Calculated properties

## ordered WGe0.5Si1.5 [Amm2], -2% axial strain in the [100] direction
PBE results
remark: doubtful: the k-mesh, or the interpolation on it, may be too coarse
electronic density of states near the Fermi level (within about 0.2 eV): 0.136 states/eV per atom

## Zn2CdO3 [I-4m2], +0.75% isotropic strain within the (001) plane
PET-MAD-S 1.6+D3(BJ) (machine-learned potential) results
lowest zone-center optical phonon frequency (negative if imaginary): 79.49 cm^-1

## SnTiS4 [P-3m1], P = 2 GPa
revPBE results
remark: doubtful: the gap is so narrow that the bands may be crossed or inverted
computed E_g: 0.06 eV

## AgCu3As4S4 [Pm], -1% biaxial strain in the (001) plane
PET-OMat-S (machine-learned potential) results
average volume per atom: 20.5 A^3/atom